Calculated properties

- Bi2GaZr3TaHf2 in Amm2, orthorhombic: r²SCAN (remark: doubtful: the reference from which the result counts may be unsound) ΔE_mix vs. P-62m Hf3Zr3GaBi2 and P-62m Ta3Zr3GaBi2 -6.550 meV atom⁻¹